Relaxed structures from a DFT study of CH3 adsorbed on Al-terminated γ-TiAl(110) precovered with 10.2 CH3 per nm²

They can include metastable forms and reference structures, such as a clean host or a free molecule. Learned potentials proposed many of the starting structures, and made any amorphous part.

A slab (Al48C15H45Ti36), relaxed in rev-vdW-DF2 with the first 48 atoms held:
144
Lattice="12.1905 0 0 -4.0635 11.2331 0 0 0 25" pbc="T T F"
Al 0 1.404 6
Al 4.064 1.404 6
Al 8.127 1.404 6
Al 0 4.212 6
Al 4.064 4.212 6
Al 8.127 4.212 6
Al 0 7.021 6
Al 4.064 7.021 6
Al 8.127 7.021 6
Al 0 9.829 6
Al 4.064 9.829 6
Al 8.127 9.829 6
Ti 2.032 0 7.404
Ti 6.095 0 7.404
Ti 10.159 0 7.404
Ti 2.032 2.808 7.404
Ti 6.095 2.808 7.404
Ti 10.159 2.808 7.404
Ti -2.032 5.617 7.404
Ti 2.032 5.617 7.404
Ti 6.095 5.617 7.404
Ti -2.032 8.425 7.404
Ti 2.032 8.425 7.404
Ti 6.095 8.425 7.404
Al 0 1.404 8.808
Al 4.064 1.404 8.808
Al 8.127 1.404 8.808
Al 0 4.212 8.808
Al 4.064 4.212 8.808
Al 8.127 4.212 8.808
Al 0 7.021 8.808
Al 4.064 7.021 8.808
Al 8.127 7.021 8.808
Al 0 9.829 8.808
Al 4.064 9.829 8.808
Al 8.127 9.829 8.808
Ti 2.032 0 10.212
Ti 6.095 0 10.212
Ti 10.159 0 10.212
Ti 2.032 2.808 10.212
Ti 6.095 2.808 10.212
Ti 10.159 2.808 10.212
Ti -2.032 5.617 10.212
Ti 2.032 5.617 10.212
Ti 6.095 5.617 10.212
Ti -2.032 8.425 10.212
Ti 2.032 8.425 10.212
Ti 6.095 8.425 10.212
Al -0.001 1.38 11.568
Al 4.033 1.421 11.646
Al 0.012 4.196 11.575
Al -0.004 7.029 11.581
Al 4.033 6.998 11.649
Al 0 9.833 11.551
Al 8.138 1.411 11.661
Al 4.028 4.211 11.682
Al 8.163 4.23 11.677
Al 8.168 7.021 11.7
Al 4.043 9.848 11.66
Al 8.154 9.807 11.678
Ti 6.088 5.625 12.93
Ti 6.069 0.031 12.975
Ti 10.167 0.027 12.958
Ti 1.933 2.798 13.036
Ti 6.104 2.808 12.992
Ti 10.24 2.829 12.979
Ti -1.854 5.613 13.025
Ti 1.895 5.583 13.038
Ti 1.992 8.373 12.981
Ti 6.045 8.438 12.977
Ti -1.936 8.416 13.131
Ti -2.02 11.192 13.094
Al 0.12 9.822 14.124
Al 0.038 1.371 14.231
Al 4.124 1.472 14.498
Al 8.022 4.235 14.474
Al 4.116 6.964 14.464
Al 7.811 9.807 14.568
Al -0.107 4.147 14.73
Al 0.173 7.007 14.736
H 9.242 7.666 14.7
H 9.454 0.601 14.803
H 2.759 3.28 14.762
C 2.056 4.201 14.819
H 2.744 5.116 14.761
H 9.568 5.906 14.812
C -2.086 6.912 14.823
H 2.751 10.692 14.805
C 10.232 1.435 14.857
H 9.649 2.417 14.863
H 2.612 8.858 14.854
C 2.009 9.827 14.867
Al 5.302 4.313 15.083
Al 6.853 6.981 15.078
Al 5.109 9.468 15.09
Al 6.786 1.806 15.209
C -1.538 9.923 15.218
H -2.094 10.891 15.267
H -2.186 9.138 15.609
H 10.543 1.38 15.918
H 1.862 4.191 15.905
H -1.877 6.993 15.898
H 1.704 9.872 15.929
H -0.809 10.047 16.049
C 3.65 7.048 16.449
C 3.748 1.234 16.489
C 8.453 4.193 16.47
C 8.044 10.312 16.54
H 2.66 1.154 16.648
H 0.469 0.028 16.669
C -0.291 3.775 16.714
H 9.143 5.003 16.748
H 3.105 6.137 16.728
C 0.338 7.311 16.74
H 2.99 7.891 16.68
H 8.938 3.249 16.752
H 4.218 0.339 16.93
H 0.394 2.952 16.994
H 10.891 3.482 17.026
C 4.9 4.313 17.041
C 7.331 7.127 17.012
H 0.641 8.34 17.004
C 4.737 9.912 16.984
H 7.072 10.453 17.027
C 7.044 1.344 17.114
H 4.098 2.081 17.085
H 7.561 4.29 17.102
H 4.52 7.122 17.114
H 8.582 9.556 17.13
H 3.826 4.195 17.246
H 1.106 6.655 17.171
H 8.419 7.2 17.162
H 3.674 9.867 17.249
H -0.008 4.648 17.325
H -0.593 7.112 17.297
H 5.114 10.898 17.278
H 6.573 0.391 17.391
H 8.1 1.297 17.405
H 5.216 5.253 17.506
H 6.887 8.024 17.462
H 5.419 3.499 17.56
H 6.991 6.256 17.585
H 5.25 9.163 17.604
H 6.585 2.125 17.734

A slab (Al48C15H45Ti36), relaxed in rev-vdW-DF2 with the first 48 atoms held:
144
Lattice="12.1905 0 0 -4.0635 11.2331 0 0 0 25" pbc="T T F"
Al 0 1.404 6
Al 4.064 1.404 6
Al 8.127 1.404 6
Al 0 4.212 6
Al 4.064 4.212 6
Al 8.127 4.212 6
Al 0 7.021 6
Al 4.064 7.021 6
Al 8.127 7.021 6
Al 0 9.829 6
Al 4.064 9.829 6
Al 8.127 9.829 6
Ti 2.032 0 7.404
Ti 6.095 0 7.404
Ti 10.159 0 7.404
Ti 2.032 2.808 7.404
Ti 6.095 2.808 7.404
Ti 10.159 2.808 7.404
Ti -2.032 5.617 7.404
Ti 2.032 5.617 7.404
Ti 6.095 5.617 7.404
Ti -2.032 8.425 7.404
Ti 2.032 8.425 7.404
Ti 6.095 8.425 7.404
Al 0 1.404 8.808
Al 4.064 1.404 8.808
Al 8.127 1.404 8.808
Al 0 4.212 8.808
Al 4.064 4.212 8.808
Al 8.127 4.212 8.808
Al 0 7.021 8.808
Al 4.064 7.021 8.808
Al 8.127 7.021 8.808
Al 0 9.829 8.808
Al 4.064 9.829 8.808
Al 8.127 9.829 8.808
Ti 2.032 0 10.212
Ti 6.095 0 10.212
Ti 10.159 0 10.212
Ti 2.032 2.808 10.212
Ti 6.095 2.808 10.212
Ti 10.159 2.808 10.212
Ti -2.032 5.617 10.212
Ti 2.032 5.617 10.212
Ti 6.095 5.617 10.212
Ti -2.032 8.425 10.212
Ti 2.032 8.425 10.212
Ti 6.095 8.425 10.212
Al 4.055 1.396 11.573
Al 4.064 4.236 11.557
Al 8.119 4.161 11.62
Al -0.017 6.984 11.636
Al 8.154 7.062 11.626
Al -0.021 9.812 11.581
Al 0.03 1.417 11.666
Al 8.114 1.378 11.676
Al -0.006 4.214 11.688
Al 4.049 7.034 11.675
Al 4.038 9.841 11.689
Al 8.17 9.843 11.683
Ti 6.146 5.598 12.891
Ti 10.213 0.028 12.996
Ti 6.014 2.746 12.979
Ti 2.123 2.808 12.967
Ti 10.119 2.829 13.016
Ti 2.021 5.627 13.029
Ti 10.087 5.611 13.008
Ti -1.932 8.448 13.048
Ti 1.916 8.415 13.026
Ti 6.111 8.424 12.957
Ti 1.864 11.211 13.003
Ti -1.918 11.225 13.08
Al 4.193 4.273 14.198
Al 0.116 1.473 14.517
Al 8.065 7.045 14.483
Al 4.166 9.788 14.475
H 6.958 2.145 14.636
Al 7.948 4.24 14.588
Al -0.133 6.996 14.67
Al 0.129 9.845 14.743
H 6.738 0.35 14.75
C 6.152 1.337 14.754
Al 3.946 1.538 14.77
H 10.88 3.391 14.764
C 10.08 4.213 14.821
H -1.507 5.206 14.795
H 2.782 6.193 14.767
C 2.02 7.063 14.808
H 2.652 8.038 14.767
H -2.704 8.881 14.812
H -2.734 10.725 14.81
C -2.025 9.806 14.861
Al 5.204 7.032 15.008
Al 6.856 9.76 15.133
Al 9.498 1.137 15.2
Al 1.499 3.917 15.233
H 5.961 1.412 15.836
H 9.87 4.194 15.906
H 1.825 7.057 15.892
H -1.82 9.808 15.945
C 7.247 4.105 16.469
C 8.42 6.955 16.475
C 3.802 9.825 16.476
C 0.026 1.628 16.552
H 6.625 3.212 16.613
H 6.587 4.968 16.616
C -0.52 6.827 16.647
H 9.059 6.095 16.703
H 3.058 9.056 16.718
C 0.527 9.883 16.723
C 3.85 1.79 16.779
H 8.947 7.85 16.825
H 3.387 10.783 16.813
H 1.037 1.438 16.944
H -0.295 2.607 16.937
H -1.042 5.893 16.902
C 4.673 6.691 16.902
H 11.567 0.887 17.022
H 3.964 2.858 17.029
H -1.174 7.649 16.966
H 1.295 10.629 16.953
C 9.047 1.553 17.085
H 4.639 5.615 17.134
H 7.508 6.846 17.075
H 0.907 8.919 17.085
H 4.692 9.62 17.085
C 7.234 9.755 17.093
H 2.896 1.455 17.212
C 1.563 4.363 17.159
H 3.696 7.122 17.159
H 4.637 1.253 17.327
H 7.969 1.675 17.251
H 8 4.128 17.27
H 2.2 5.244 17.337
H 0.378 6.87 17.279
H 8.297 9.929 17.321
H -0.358 10.129 17.333
H 9.541 2.477 17.422
H 6.957 8.789 17.532
H 0.573 4.578 17.584
H 5.406 7.149 17.586
H 6.657 10.525 17.619
H 9.385 0.74 17.744
H 1.99 3.522 17.721

A slab (Al48C15H45Ti36), relaxed in rev-vdW-DF2 with the first 48 atoms held:
144
Lattice="12.1905 0 0 -4.0635 11.2331 0 0 0 25" pbc="T T F"
Al 0 1.404 6
Al 4.064 1.404 6
Al 8.127 1.404 6
Al 0 4.212 6
Al 4.064 4.212 6
Al 8.127 4.212 6
Al 0 7.021 6
Al 4.064 7.021 6
Al 8.127 7.021 6
Al 0 9.829 6
Al 4.064 9.829 6
Al 8.127 9.829 6
Ti 2.032 0 7.404
Ti 6.095 0 7.404
Ti 10.159 0 7.404
Ti 2.032 2.808 7.404
Ti 6.095 2.808 7.404
Ti 10.159 2.808 7.404
Ti -2.032 5.617 7.404
Ti 2.032 5.617 7.404
Ti 6.095 5.617 7.404
Ti -2.032 8.425 7.404
Ti 2.032 8.425 7.404
Ti 6.095 8.425 7.404
Al 0 1.404 8.808
Al 4.064 1.404 8.808
Al 8.127 1.404 8.808
Al 0 4.212 8.808
Al 4.064 4.212 8.808
Al 8.127 4.212 8.808
Al 0 7.021 8.808
Al 4.064 7.021 8.808
Al 8.127 7.021 8.808
Al 0 9.829 8.808
Al 4.064 9.829 8.808
Al 8.127 9.829 8.808
Ti 2.032 0 10.212
Ti 6.095 0 10.212
Ti 10.159 0 10.212
Ti 2.032 2.808 10.212
Ti 6.095 2.808 10.212
Ti 10.159 2.808 10.212
Ti -2.032 5.617 10.212
Ti 2.032 5.617 10.212
Ti 6.095 5.617 10.212
Ti -2.032 8.425 10.212
Ti 2.032 8.425 10.212
Ti 6.095 8.425 10.212
Al 4.056 1.396 11.573
Al 4.063 4.235 11.558
Al 8.119 4.162 11.619
Al -0.017 6.983 11.637
Al 8.154 7.063 11.625
Al -0.021 9.812 11.581
Al 0.031 1.418 11.666
Al 8.113 1.377 11.675
Al -0.006 4.213 11.689
Al 4.048 7.032 11.676
Al 4.038 9.839 11.689
Al 8.17 9.844 11.684
Ti 6.148 5.599 12.891
Ti 10.212 0.028 12.995
Ti 6.015 2.746 12.979
Ti 2.125 2.806 12.968
Ti 10.116 2.829 13.014
Ti 2.019 5.623 13.03
Ti 10.086 5.612 13.009
Ti -1.932 8.449 13.049
Ti 1.916 8.414 13.026
Ti 6.112 8.423 12.956
Ti 1.865 11.21 13.003
Ti -1.919 11.226 13.084
Al 4.196 4.274 14.197
Al 0.106 1.467 14.515
Al 8.067 7.045 14.486
Al 4.17 9.788 14.475
H 6.961 2.143 14.635
Al 7.951 4.239 14.586
Al -0.136 6.998 14.673
Al 0.13 9.845 14.742
H 6.737 0.348 14.752
C 6.154 1.337 14.755
Al 3.95 1.538 14.77
H 10.881 3.393 14.762
C 10.081 4.213 14.819
H -1.506 5.207 14.794
H 2.78 6.19 14.767
C 2.018 7.061 14.81
H 2.651 8.033 14.769
H -2.704 8.881 14.813
H -2.733 10.726 14.815
C -2.024 9.806 14.863
Al 5.206 7.031 15.009
Al 6.863 9.767 15.129
Al 9.485 1.139 15.196
Al 1.517 3.897 15.245
H 5.963 1.413 15.836
H 9.871 4.193 15.905
H 1.822 7.054 15.894
H -1.818 9.805 15.947
C 0.021 1.645 16.55
C 7.248 4.106 16.467
C 8.419 6.957 16.478
C 3.805 9.819 16.476
H 6.621 3.216 16.609
H 6.593 4.972 16.614
H 9.056 6.096 16.707
C -0.52 6.822 16.651
H 3.063 9.049 16.717
C 0.529 9.878 16.722
C 3.852 1.786 16.78
H 8.948 7.851 16.826
H 3.388 10.775 16.815
H 1.028 1.451 16.949
H -0.295 2.628 16.928
H -1.041 5.888 16.904
C 4.678 6.696 16.905
H 11.553 0.912 17.02
H 3.981 2.851 17.035
H -1.175 7.643 16.973
H 1.299 10.622 16.951
C 9.038 1.55 17.083
H 4.663 5.622 17.146
H 7.507 6.852 17.077
H 0.909 8.914 17.081
H 4.696 9.616 17.083
C 7.244 9.765 17.087
H 2.893 1.463 17.209
C 1.583 4.361 17.166
H 3.693 7.111 17.156
H 4.631 1.236 17.328
H 7.96 1.671 17.252
H 8.001 4.126 17.268
H 2.227 5.238 17.337
H 0.379 6.865 17.281
H 8.306 9.944 17.314
H -0.354 10.125 17.334
H 9.531 2.473 17.421
H 6.971 8.799 17.529
H 0.593 4.589 17.582
H 5.4 7.175 17.587
H 6.664 10.535 17.612
H 9.377 0.735 17.737
H 2 3.524 17.74

A slab (Al48C14H42Ti36), relaxed in rev-vdW-DF2 with the first 48 atoms held:
140
Lattice="12.1905 0 0 -4.0635 11.2331 0 0 0 25" pbc="T T F"
Al 0 1.404 6
Al 4.064 1.404 6
Al 8.127 1.404 6
Al 0 4.212 6
Al 4.064 4.212 6
Al 8.127 4.212 6
Al 0 7.021 6
Al 4.064 7.021 6
Al 8.127 7.021 6
Al 0 9.829 6
Al 4.064 9.829 6
Al 8.127 9.829 6
Ti 2.032 0 7.404
Ti 6.095 0 7.404
Ti 10.159 0 7.404
Ti 2.032 2.808 7.404
Ti 6.095 2.808 7.404
Ti 10.159 2.808 7.404
Ti -2.032 5.617 7.404
Ti 2.032 5.617 7.404
Ti 6.095 5.617 7.404
Ti -2.032 8.425 7.404
Ti 2.032 8.425 7.404
Ti 6.095 8.425 7.404
Al 0 1.404 8.808
Al 4.064 1.404 8.808
Al 8.127 1.404 8.808
Al 0 4.212 8.808
Al 4.064 4.212 8.808
Al 8.127 4.212 8.808
Al 0 7.021 8.808
Al 4.064 7.021 8.808
Al 8.127 7.021 8.808
Al 0 9.829 8.808
Al 4.064 9.829 8.808
Al 8.127 9.829 8.808
Ti 2.032 0 10.212
Ti 6.095 0 10.212
Ti 10.159 0 10.212
Ti 2.032 2.808 10.212
Ti 6.095 2.808 10.212
Ti 10.159 2.808 10.212
Ti -2.032 5.617 10.212
Ti 2.032 5.617 10.212
Ti 6.095 5.617 10.212
Ti -2.032 8.425 10.212
Ti 2.032 8.425 10.212
Ti 6.095 8.425 10.212
Al 4.054 1.407 11.566
Al 4.057 4.233 11.558
Al 0.002 7.003 11.575
Al -0.014 9.806 11.568
Al 0.028 1.389 11.657
Al 8.117 1.395 11.708
Al 0 4.221 11.671
Al 8.12 4.156 11.653
Al 4.05 7.045 11.651
Al 8.155 7.042 11.656
Al 8.16 9.833 11.681
Al 4.039 9.86 11.689
Ti 6.102 5.59 12.913
Ti 10.209 0.014 13.015
Ti 2.081 2.808 12.965
Ti 5.969 2.755 13.013
Ti 2.037 5.654 13
Ti -1.94 8.441 13.022
Ti 6.083 8.419 12.986
Ti 1.954 8.452 13.004
Ti -1.89 11.221 13.031
Ti 1.826 11.219 13.026
Ti 10.197 2.818 13.077
Ti 10.123 5.577 13.057
Al 4.111 4.261 14.22
Al -0.078 7.003 14.232
Al 8.009 7.058 14.519
Al 4.129 9.803 14.498
Al 0.152 1.421 14.55
Al 7.865 4.269 14.627
H 6.887 2.171 14.692
H -2.811 8.934 14.726
H -2.754 10.754 14.719
H 6.717 0.371 14.765
C 6.103 1.337 14.789
Al 3.894 1.518 14.768
Al 0.732 4.149 14.846
C -2.083 9.816 14.795
Al 0.077 9.799 14.758
H 10.707 3.305 14.888
C 9.984 4.224 14.875
H -1.581 5.216 14.88
H 2.629 6.187 14.865
C 1.888 7.064 14.882
H 2.5 8.037 14.877
Al 5.09 7.032 14.996
Al 9.54 1.087 15.236
Al 6.798 9.723 15.174
H 5.899 1.386 15.87
H 1.594 7.041 15.948
H -1.912 9.82 15.883
H 9.768 4.216 15.959
C 8.686 6.991 16.439
C 7.21 4.177 16.53
C 3.709 9.895 16.493
C 0.347 1.312 16.572
H 9.328 6.114 16.598
H 6.554 3.308 16.689
H 6.589 5.067 16.697
H 9.302 7.874 16.66
H 2.974 9.116 16.731
H 0.799 0.349 16.848
C 3.666 1.796 16.759
C 0.382 4.655 16.752
C 0.356 9.669 16.761
H 3.259 10.851 16.789
H 1.041 2.091 16.906
H 3.095 2.721 16.943
H -0.112 5.635 16.866
C 4.559 6.643 16.883
H 4.306 5.58 17.031
C 9.101 1.582 17.103
H 0.786 8.7 17.066
H 4.582 9.729 17.139
C 7.136 9.658 17.136
H 1.041 10.444 17.132
H 3.109 0.979 17.24
H 11.619 1.419 17.161
H 7.881 6.947 17.186
H 3.711 7.248 17.232
H 8.025 1.737 17.255
H 4.619 1.902 17.304
H -0.225 3.917 17.295
H 7.986 4.168 17.309
H 1.355 4.721 17.272
H -0.583 9.781 17.328
H 9.614 2.504 17.419
H 8.203 9.573 17.383
H 5.407 6.864 17.552
H 6.635 8.775 17.561
H 6.753 10.547 17.652
H 9.412 0.778 17.787
